Relaxed structures from a DFT study of Mn on Ga's site at the perfect basal screw dislocation in GaN (P63mc)

They can include metastable forms and reference structures, such as a clean host or a free molecule. Learned potentials proposed many of the starting structures, and made any amorphous part.

The defect in the dipole's cell (Ga287MnN288, charge -1, net moment 5 μB), relaxed in r2SCAN:
576
Lattice="16.6421 -15.5336 1.5917 16.5744 15.5336 -1.592 0 0 12.7345" pbc="T T T"
N 23.266 7.444 -0.68
Ga 10.363 8.085 -0.63
N 12.205 7.446 -0.477
Ga 21.431 8.09 -0.512
N 21.434 10.044 -0.492
Ga 12.21 10.663 -0.489
N 21.426 4.875 -0.406
Ga 12.219 5.499 -0.419
N 17.736 7.457 -0.406
Ga 15.895 8.091 -0.399
N 15.898 10.04 -0.401
Ga 17.735 10.68 -0.395
Ga 21.406 2.919 -0.25
N 15.903 4.863 -0.315
Ga 17.74 5.507 -0.324
N 17.734 12.63 -0.319
Ga 15.892 13.267 -0.294
N 12.204 2.26 -0.185
N 17.723 2.274 -0.139
Ga 15.893 2.914 -0.148
N 15.925 -0.319 0.133
Ga 17.756 0.326 0.105
N 21.408 -0.328 0.167
Ga 12.241 0.315 0.18
N 3.862 2.273 0.211
Ga 29.732 2.903 0.22
N 17.767 -2.904 0.315
Ga 15.93 -2.269 0.295
Ga 23.23 0.317 0.253
N 12.246 -2.92 0.39
Ga 21.457 -2.274 0.396
N 10.431 -0.327 0.378
N 25.996 2.242 0.387
Ga 10.413 -2.271 0.535
Ga 23.305 -4.859 0.635
N 23.282 -2.922 0.587
Ga 7.61 2.901 0.561
N 7.613 4.849 0.609
Ga 26.049 5.48 0.647
N 10.405 -5.5 0.659
N 27.01 -5.502 0.932
Ga 6.7 -4.85 0.943
N 9.43 7.438 0.947
Ga 24.201 8.083 0.89
N 6.69 -2.894 0.968
Ga 27.022 -2.277 1.036
Ga 24.214 2.885 1.042
N 24.216 4.849 0.99
Ga 9.444 5.489 0.961
N 27.058 -0.381 1.126
N 20.498 7.461 1.093
Ga 13.133 8.085 1.124
N 13.138 10.028 1.11
Ga 20.502 10.679 1.116
N 28.862 -2.936 1.205
Ga 4.853 -2.272 1.178
N 9.393 2.244 1.242
N 13.146 4.857 1.197
Ga 20.501 5.509 1.188
N 14.974 7.45 1.193
Ga 18.66 8.094 1.179
N 18.662 10.045 1.188
Ga 14.971 10.677 1.193
Ga 6.645 0.348 1.321
N 18.662 4.871 1.273
Ga 14.981 5.501 1.264
N 14.976 12.624 1.282
Ga 18.656 13.267 1.281
N 4.84 -0.321 1.395
Ga 28.813 0.304 1.422
N 20.472 2.274 1.384
Ga 13.136 2.911 1.397
Ga 18.651 2.919 1.431
N 32.54 -0.318 1.464
Ga 1.147 0.328 1.487
N 14.968 2.269 1.459
N 15.001 -13.262 1.737
N 18.68 -0.316 1.722
Ga 15.001 0.321 1.708
Ga 20.512 0.333 1.73
Ga 18.679 -12.613 1.758
N 13.176 -0.325 1.787
N 28.802 2.259 1.801
Ga 4.795 2.925 1.842
N 18.699 -10.663 1.916
Ga 15.013 -10.035 1.929
N 15.009 -2.91 1.904
Ga 18.694 -2.265 1.898
N 24.177 -0.34 1.887
N 13.181 -10.677 2.001
Ga 20.535 -10.023 1.999
N 15.01 -8.082 1.996
Ga 18.697 -7.439 2.007
N 18.698 -5.489 1.995
Ga 15.01 -4.86 1.994
N 20.529 -2.902 1.996
Ga 13.171 -2.274 1.955
Ga 9.446 0.316 1.961
N 6.591 2.24 2.026
Ga 26.963 2.887 2.012
N 20.535 -8.076 2.092
Ga 13.168 -7.451 2.068
N 13.173 -5.5 2.078
Ga 20.541 -4.853 2.062
N 9.463 -8.092 2.244
N 9.463 -2.908 2.168
Ga 24.232 -2.244 2.182
N 26.996 4.856 2.196
Ga 6.664 5.489 2.189
Ga 24.237 -7.447 2.295
N 24.241 -5.497 2.254
Ga 9.472 -4.86 2.263
N 7.633 -5.492 2.512
Ga 26.077 -4.841 2.51
Ga 7.64 -2.259 2.549
N 23.266 7.449 2.502
N 26.063 -2.896 2.599
N 10.388 4.847 2.594
Ga 23.272 5.49 2.591
Ga 10.364 8.087 2.551
N 12.205 7.447 2.708
Ga 21.431 8.091 2.671
N 21.434 10.046 2.692
Ga 12.207 10.674 2.693
N 3.921 -2.902 2.769
Ga 29.773 -2.269 2.824
N 7.688 -0.314 2.76
Mn 26.022 0.328 2.821
N 23.213 2.259 2.76
Ga 10.378 2.905 2.832
N 21.426 4.878 2.778
Ga 12.219 5.499 2.765
N 17.736 7.458 2.777
Ga 15.896 8.092 2.784
N 15.899 10.04 2.783
Ga 17.736 10.681 2.789
Ga 21.414 2.924 2.936
N 15.904 4.864 2.869
Ga 17.74 5.507 2.859
N 17.735 12.631 2.865
Ga 15.893 13.268 2.889
N 29.784 -0.322 2.997
Ga 3.902 0.338 3.035
N 12.204 2.26 2.998
N 17.724 2.275 3.045
Ga 15.894 2.914 3.036
N 2.08 -0.316 3.052
Ga 31.601 0.322 3.072
N 17.759 -13.259 3.328
Ga 15.923 -12.62 3.342
N 15.928 -0.318 3.317
Ga 17.759 0.328 3.29
N 21.443 -0.311 3.373
Ga 12.241 0.315 3.364
Ga 23.274 0.35 3.395
N 3.862 2.274 3.394
Ga 29.736 2.909 3.399
N 15.94 -10.668 3.507
Ga 17.774 -10.026 3.513
N 17.769 -2.903 3.5
Ga 15.932 -2.268 3.479
N 21.465 -10.659 3.592
Ga 12.248 -10.039 3.616
N 17.773 -8.076 3.593
Ga 15.933 -7.444 3.587
N 15.935 -5.493 3.587
Ga 17.775 -4.853 3.578
N 12.246 -2.92 3.573
Ga 21.469 -2.26 3.584
N 10.43 -0.327 3.562
N 26.006 2.354 3.642
N 12.241 -8.082 3.667
Ga 21.468 -7.441 3.696
N 21.47 -5.491 3.67
Ga 12.244 -4.868 3.675
Ga 10.413 -2.272 3.718
Ga 7.61 2.901 3.745
Ga 10.397 -7.457 3.822
N 10.404 -5.5 3.842
Ga 23.311 -4.841 3.822
N 23.299 -2.892 3.786
N 7.613 4.85 3.792
Ga 26.051 5.478 3.832
N 23.303 -8.093 3.865
N 27.011 -5.5 4.113
Ga 6.7 -4.851 4.126
Ga 9.443 5.49 4.144
N 9.43 7.44 4.129
Ga 24.202 8.081 4.074
N 6.69 -2.894 4.151
Ga 27.024 -2.228 4.244
Ga 24.234 2.921 4.233
N 24.207 4.882 4.18
N 20.499 7.463 4.277
Ga 13.132 8.088 4.306
N 13.136 10.034 4.291
Ga 20.502 10.68 4.3
N 28.856 -2.921 4.388
Ga 4.853 -2.272 4.361
N 9.392 2.245 4.426
N 13.146 4.857 4.38
Ga 14.981 5.503 4.447
Ga 20.503 5.511 4.372
N 14.973 7.452 4.376
Ga 18.66 8.095 4.362
N 18.662 10.046 4.372
Ga 14.972 10.678 4.375
N 27.105 -0.325 4.495
Ga 6.645 0.348 4.504
N 18.663 4.874 4.457
N 14.976 12.625 4.465
Ga 18.656 13.268 4.464
N 4.839 -0.321 4.577
N 32.54 -0.316 4.646
Ga 28.864 0.323 4.629
N 14.968 2.27 4.642
N 20.472 2.28 4.568
Ga 13.136 2.911 4.58
Ga 18.651 2.922 4.614
Ga 1.148 0.328 4.669
N 15.003 -13.261 4.919
Ga 18.679 -12.612 4.94
N 18.686 -0.313 4.906
Ga 15.001 0.321 4.891
Ga 20.517 0.343 4.916
N 13.176 -0.325 4.97
N 28.828 2.278 4.993
Ga 4.795 2.925 5.025
N 18.7 -10.662 5.098
Ga 15.013 -10.032 5.112
N 15.009 -2.909 5.087
Ga 13.171 -2.274 5.138
Ga 18.697 -2.263 5.082
Ga 9.446 0.316 5.144
N 13.181 -10.67 5.184
Ga 20.536 -10.021 5.181
N 15.011 -8.079 5.18
Ga 13.17 -7.447 5.25
Ga 18.697 -7.438 5.19
N 18.7 -5.488 5.178
Ga 15.011 -4.859 5.177
Ga 20.542 -4.85 5.245
N 20.532 -2.899 5.178
N 24.305 -0.309 5.169
N 6.591 2.24 5.209
Ga 26.995 2.94 5.178
N 20.536 -8.073 5.274
N 13.173 -5.497 5.261
N 9.464 -8.09 5.429
N 24.242 -5.495 5.438
Ga 9.472 -4.86 5.447
N 9.463 -2.908 5.351
Ga 24.255 -2.248 5.386
N 27.004 4.887 5.4
Ga 6.664 5.489 5.372
Ga 24.236 -7.446 5.477
N 7.633 -5.492 5.696
Ga 26.081 -4.849 5.69
Ga 7.64 -2.259 5.732
N 23.265 7.455 5.692
Ga 10.364 8.085 5.735
N 26.069 -2.908 5.785
N 10.388 4.847 5.777
Ga 23.27 5.498 5.779
N 7.688 -0.314 5.943
N 23.204 2.253 5.944
Ga 12.219 5.499 5.947
N 12.205 7.448 5.89
Ga 21.429 8.094 5.855
N 21.433 10.048 5.876
Ga 12.207 10.674 5.876
N 3.921 -2.901 5.953
Ga 29.776 -2.263 6.006
Ga 26.082 0.332 5.996
Ga 10.377 2.905 6.015
N 21.427 4.881 5.965
Ga 17.74 5.508 6.043
N 17.736 7.459 5.961
Ga 15.896 8.092 5.968
N 15.898 10.041 5.966
Ga 17.736 10.681 5.972
N 17.735 12.631 6.049
Ga 21.411 2.928 6.121
N 15.903 4.864 6.052
Ga 15.894 13.268 6.074
N 2.079 -0.315 6.236
N 29.814 -0.319 6.203
Ga 3.902 0.338 6.218
N 12.203 2.26 6.181
N 17.723 2.276 6.227
Ga 15.893 2.915 6.219
Ga 31.621 0.325 6.266
N 17.76 -13.258 6.511
Ga 15.925 -12.618 6.524
N 15.928 -0.318 6.5
Ga 12.24 0.315 6.546
Ga 17.759 0.329 6.472
N 21.45 -0.316 6.555
Ga 23.265 0.353 6.612
N 3.862 2.274 6.578
Ga 29.752 2.915 6.585
N 15.941 -10.667 6.69
Ga 17.775 -10.025 6.696
N 17.769 -2.902 6.681
Ga 15.932 -2.268 6.662
N 10.43 -0.327 6.745
N 21.464 -10.659 6.774
Ga 12.258 -10.027 6.803
N 17.774 -8.075 6.776
Ga 15.933 -7.442 6.77
N 15.936 -5.492 6.77
Ga 17.775 -4.853 6.76
N 12.246 -2.919 6.757
Ga 21.467 -2.266 6.768
N 26.007 2.259 6.764
N 12.245 -8.074 6.852
Ga 21.467 -7.441 6.879
N 21.47 -5.49 6.853
Ga 12.244 -4.868 6.859
Ga 10.413 -2.272 6.901
Ga 7.609 2.901 6.928
N 23.303 -8.093 7.048
Ga 10.399 -7.454 7.005
N 10.405 -5.498 7.026
Ga 23.311 -4.844 7.006
N 23.299 -2.892 6.972
N 7.613 4.849 6.974
Ga 26.052 5.499 7.019
N 27.012 -5.501 7.297
Ga 6.7 -4.85 7.309
N 6.69 -2.893 7.335
Ga 9.443 5.489 7.328
N 9.43 7.438 7.312
Ga 24.2 8.089 7.261
Ga 27.018 -2.256 7.416
Ga 24.224 2.904 7.412
N 24.219 4.861 7.36
Ga 4.853 -2.272 7.545
N 20.498 7.463 7.462
Ga 13.132 8.088 7.489
Ga 18.659 8.095 7.546
N 13.136 10.034 7.474
Ga 20.503 10.679 7.484
N 28.853 -2.916 7.57
N 27.043 -0.318 7.605
N 9.393 2.244 7.609
N 13.146 4.857 7.563
N 18.661 4.873 7.641
Ga 14.98 5.503 7.63
Ga 20.5 5.513 7.556
N 14.973 7.452 7.559
N 18.662 10.046 7.556
Ga 14.972 10.677 7.559
N 14.974 12.625 7.649
Ga 18.657 13.267 7.649
Ga 6.645 0.348 7.688
N 20.468 2.277 7.75
N 4.839 -0.32 7.761
N 32.548 -0.318 7.839
Ga 28.851 0.318 7.796
N 14.967 2.269 7.825
Ga 13.135 2.911 7.763
Ga 18.648 2.921 7.797
Ga 1.153 0.328 7.857
N 15.014 -13.259 8.107
Ga 18.68 -12.613 8.124
N 18.685 -0.315 8.087
Ga 14.999 0.321 8.073
Ga 20.515 0.339 8.098
N 13.174 -0.325 8.153
N 28.818 2.267 8.167
Ga 4.794 2.924 8.209
N 18.699 -10.662 8.282
Ga 15.019 -10.03 8.298
N 15.008 -2.91 8.269
Ga 13.171 -2.274 8.321
Ga 18.694 -2.265 8.264
Ga 9.446 0.316 8.328
Ga 26.987 2.908 8.346
N 13.188 -10.667 8.371
Ga 20.535 -10.022 8.364
N 15.012 -8.078 8.364
Ga 13.171 -7.447 8.436
Ga 18.697 -7.439 8.374
N 13.173 -5.497 8.447
N 18.699 -5.489 8.361
Ga 15.011 -4.859 8.36
Ga 20.541 -4.853 8.428
N 20.529 -2.903 8.36
N 24.29 -0.31 8.363
N 6.591 2.24 8.392
N 20.536 -8.075 8.456
N 9.463 -2.907 8.535
N 9.462 -8.08 8.616
N 24.242 -5.498 8.621
Ga 9.472 -4.859 8.63
Ga 24.248 -2.252 8.575
N 26.997 4.857 8.569
Ga 6.663 5.486 8.556
Ga 24.236 -7.449 8.661
N 7.633 -5.488 8.881
Ga 26.079 -4.854 8.874
Ga 7.64 -2.259 8.916
N 23.266 7.447 8.873
Ga 10.365 8.081 8.918
N 26.068 -2.909 8.964
N 10.388 4.847 8.961
Ga 23.272 5.489 8.961
Ga 21.43 8.091 9.039
N 3.922 -2.901 9.137
N 7.688 -0.314 9.127
N 23.199 2.245 9.125
N 21.427 4.878 9.146
Ga 12.219 5.498 9.131
N 12.206 7.446 9.073
N 17.735 7.458 9.144
N 15.898 10.04 9.149
N 21.434 10.046 9.059
Ga 12.207 10.67 9.061
Ga 29.774 -2.268 9.192
Ga 26.05 0.32 9.184
Ga 10.378 2.905 9.198
N 15.902 4.864 9.235
Ga 17.739 5.508 9.226
Ga 15.895 8.092 9.152
Ga 17.736 10.68 9.156
N 17.735 12.63 9.232
Ga 21.405 2.924 9.303
Ga 15.893 13.267 9.257
N 2.083 -0.317 9.422
N 29.788 -0.322 9.373
Ga 3.904 0.338 9.403
Ga 31.608 0.321 9.445
N 12.204 2.26 9.365
N 17.721 2.275 9.41
Ga 15.892 2.915 9.402
N 17.763 -13.258 9.697
Ga 15.93 -12.618 9.712
N 15.924 -0.319 9.681
N 21.44 -0.321 9.736
Ga 12.241 0.315 9.73
Ga 17.753 0.328 9.653
Ga 15.93 -2.269 9.845
Ga 23.254 0.344 9.813
N 3.863 2.273 9.763
Ga 29.741 2.908 9.769
N 15.943 -10.667 9.876
Ga 17.776 -10.026 9.881
Ga 17.774 -4.854 9.944
N 12.246 -2.919 9.941
N 17.766 -2.905 9.863
N 10.43 -0.326 9.929
N 25.998 2.251 9.932
N 21.464 -10.66 9.958
Ga 12.254 -10.035 9.985
N 12.241 -8.082 10.035
N 17.774 -8.076 9.959
Ga 15.933 -7.443 9.955
N 15.935 -5.493 9.954
N 21.468 -5.495 10.036
Ga 12.245 -4.867 10.044
Ga 21.461 -2.271 9.952
Ga 21.466 -7.445 10.063
Ga 10.413 -2.271 10.085
Ga 7.61 2.901 10.112
N 23.302 -8.097 10.23
Ga 10.399 -7.451 10.191
N 10.405 -5.497 10.211
Ga 23.308 -4.851 10.19
N 23.292 -2.901 10.151
N 7.613 4.849 10.159
Ga 26.05 5.485 10.198
Ga 24.201 8.083 10.443
N 27.012 -5.506 10.479
Ga 6.699 -4.848 10.495
N 6.69 -2.893 10.519
N 24.217 4.853 10.542
Ga 9.444 5.488 10.512
N 9.431 7.437 10.497
Ga 27.015 -2.267 10.602
Ga 24.213 2.896 10.598
N 20.498 7.461 10.645
Ga 4.853 -2.272 10.729
N 13.146 4.857 10.747
Ga 20.501 5.51 10.739
N 14.974 7.451 10.743
Ga 13.133 8.085 10.673
Ga 18.659 8.094 10.73
N 13.137 10.029 10.657
N 18.662 10.045 10.739
Ga 14.972 10.676 10.743
Ga 20.502 10.678 10.668
N 28.852 -2.921 10.756
N 27.03 -0.329 10.751
N 9.393 2.245 10.793
N 18.661 4.872 10.824
Ga 14.981 5.502 10.814
N 14.976 12.623 10.831
Ga 18.656 13.267 10.832
N 4.84 -0.32 10.946
Ga 6.646 0.348 10.872
N 20.464 2.274 10.931
Ga 13.135 2.91 10.948
N 32.543 -0.318 11.016
Ga 1.15 0.328 11.038
Ga 28.837 0.309 10.982
N 14.968 2.269 11.01
Ga 18.646 2.921 10.98
N 15.005 -13.262 11.288
Ga 18.681 -12.613 11.31
N 13.175 -0.325 11.337
N 18.672 -0.318 11.267
Ga 15 0.321 11.258
Ga 20.499 0.335 11.277
N 28.808 2.259 11.349
Ga 18.69 -2.267 11.447
Ga 4.795 2.924 11.394
N 18.7 -10.663 11.467
Ga 15.015 -10.033 11.481
Ga 20.536 -10.023 11.549
N 15.01 -8.081 11.547
N 18.696 -5.491 11.545
Ga 15.01 -4.86 11.545
N 15.008 -2.91 11.454
N 20.522 -2.91 11.54
Ga 13.171 -2.274 11.505
N 24.278 -0.319 11.528
Ga 9.446 0.316 11.512
Ga 26.977 2.897 11.534
N 13.183 -10.674 11.553
N 20.535 -8.077 11.641
Ga 13.168 -7.45 11.62
Ga 18.696 -7.44 11.558
N 13.173 -5.5 11.63
Ga 20.538 -4.858 11.612
N 6.591 2.24 11.577
N 9.463 -2.907 11.719
N 26.994 4.849 11.749
Ga 6.664 5.487 11.741
N 9.463 -8.091 11.796
Ga 24.235 -7.456 11.843
N 24.239 -5.509 11.802
Ga 9.472 -4.859 11.815
Ga 24.242 -2.262 11.755
N 7.633 -5.493 12.064
Ga 26.075 -4.864 12.056
N 26.059 -2.926 12.138
Ga 7.64 -2.258 12.1
N 10.388 4.846 12.145
Ga 23.272 5.485 12.145
N 3.921 -2.902 12.32
N 7.689 -0.314 12.311
N 23.195 2.235 12.303
Ga 29.774 -2.269 12.379
Ga 26.043 0.294 12.374
Ga 10.378 2.905 12.383
N 29.796 -0.325 12.547
N 2.08 -0.316 12.604
Ga 3.902 0.338 12.587
Ga 31.606 0.322 12.626
N 17.759 -13.259 12.88
Ga 15.924 -12.62 12.895
N 15.941 -10.669 13.059
N 21.464 -10.66 13.143
Ga 17.774 -10.026 13.065
N 17.773 -8.077 13.144
Ga 15.932 -7.444 13.139
N 15.935 -5.494 13.138
Ga 17.774 -4.854 13.129
Ga 12.25 -10.041 13.169
N 12.24 -8.086 13.219
Ga 21.465 -7.446 13.248
N 21.463 -5.499 13.221
Ga 12.244 -4.868 13.227
N 23.302 -8.096 13.417
Ga 10.398 -7.456 13.374
